First-principles data

According to DFT-PBEsol, tetragonal Ba2CaPbNb4O12 in I4/mmm, no. 139 has a transverse speed of sound in a polycrystal of 3.236 km/s and an elastic Debye temperature of 457.3 K. At the EAM (force field) level, tetragonal CoNi2Fe in P4/mmm, no. 123 shows a transverse speed of sound in a polycrystal of 2.712 km/s and an elastic Debye temperature of 404.9 K. According to PET-OMat-S (machine-learned potential), cubic ordered Si0.875Ge0.125 in P-43m, no. 215 has a transverse speed of sound in a polycrystal of 4.673 km/s and an elastic Debye temperature of 559.9 K. According to GFN1-xTB (tight binding), cubic ordered Si0.625Ge0.375 in P-43m, no. 215 has a transverse speed of sound in a polycrystal of 3.559 km/s and an elastic Debye temperature of 416.0 K. At the PBEsol+U level, cubic CsRbKCrF6 in F-43m, no. 216 shows a transverse speed of sound in a polycrystal of 1.536 km/s and an elastic Debye temperature of 199.5 K. At the GFN1-xTB (tight binding) level, SiC7 in P-43m shows a transverse speed of sound in a polycrystal of 9.191 km/s and an elastic Debye temperature of 1584 K. At the MACE-MPA-0 (machine-learned potential) level, rhombohedral Mg2TiGeO6 in R3, no. 146 shows a transverse speed of sound in a polycrystal of 4.401 km/s and an elastic Debye temperature of 669.6 K. At the DFT-PBE level, orthorhombic Ca2PtZn in Amm2, no. 38 shows a transverse speed of sound in a polycrystal of 1.910 km/s and an elastic Debye temperature of 217.7 K. At the WC level, HgInGaTe4 in I-4 shows a transverse speed of sound in a polycrystal of 1.593 km/s and an elastic Debye temperature of 164.9 K. At the MACE-MPA-0 (machine-learned potential) level, LaSnPb2 in P4/mmm shows a transverse speed of sound in a polycrystal of 1.483 km/s and an elastic Debye temperature of 159.9 K. At the CHGNet 0.3.0 (machine-learned potential) level, rhombohedral VCrF6 in R-3, no. 148 shows a transverse speed of sound in a polycrystal of 2.519 km/s and an elastic Debye temperature of 351.3 K. According to PET-MAD-S 1.6 (machine-learned potential), monoclinic NbMoSi3C5 in Cm, no. 8 has a transverse speed of sound in a polycrystal of 4.137 km/s and an elastic Debye temperature of 608.7 K. At the MACE-MPA-0 (machine-learned potential) level, orthorhombic Co4HfZrSi3Ge in Amm2, no. 38 shows a transverse speed of sound in a polycrystal of 3.381 km/s and an elastic Debye temperature of 468.1 K. According to DFT-PBEsol, cubic MgZnAl4O8 in F-43m, no. 216 has a transverse speed of sound in a polycrystal of 4.996 km/s and an elastic Debye temperature of 782.7 K. At the SevenNet-0 (machine-learned potential) level, Na3ICl2 in C2/c shows a transverse speed of sound in a polycrystal of 1.921 km/s and an elastic Debye temperature of 212.1 K. At the DFT-PBEsol level, Ga4As3P in P-43m shows a transverse speed of sound in a polycrystal of 3.007 km/s and an elastic Debye temperature of 354.5 K. According to MACE-MPA-0 (machine-learned potential), tetragonal Zn2CdHgS4 in P-42m, no. 111 has a transverse speed of sound in a polycrystal of 2.112 km/s and an elastic Debye temperature of 247.1 K. According to MACE-MPA-0+D3(BJ) (machine-learned potential), Sn4S3O5 in P1 has a transverse speed of sound in a polycrystal of 2.273 km/s and an elastic Debye temperature of 304.0 K. According to PET-MAD-S 1.6 (machine-learned potential), In8SeS7 in Cm has a transverse speed of sound in a polycrystal of 2.007 km/s and an elastic Debye temperature of 226.2 K. At the PET-MAD-S 1.6 (machine-learned potential) level, trigonal ordered Sr0.25Ca0.75Mg2 in P3m1, no. 156 shows a transverse speed of sound in a polycrystal of 3.123 km/s and an elastic Debye temperature of 333.1 K. According to SevenNet-0 (machine-learned potential), monoclinic InAlGa2O6 in Cm, no. 8 has a transverse speed of sound in a polycrystal of 3.237 km/s and an elastic Debye temperature of 479.0 K. At the PET-OMAD-S (machine-learned potential) level, orthorhombic Li3NbTe2S2 in Cmm2, no. 35 shows a transverse speed of sound in a polycrystal of 1.220 km/s and an elastic Debye temperature of 130.0 K. According to PET-OMat-S (machine-learned potential), orthorhombic ZrSc2N3 in Immm, no. 71 has a transverse speed of sound in a polycrystal of 5.401 km/s and an elastic Debye temperature of 782.2 K. According to MACE-MPA-0 (machine-learned potential), monoclinic ScAlGa2O6 in Cm, no. 8 has a transverse speed of sound in a polycrystal of 2.741 km/s and an elastic Debye temperature of 418.0 K.